Calculated properties

Formula	Symmetry	Method	Atomic volume [Å³/atom]
Cu$_{3}$P$_{2}$S$_{8}$	P$\bar{3}$m1	r2SCAN+rVV10	20.9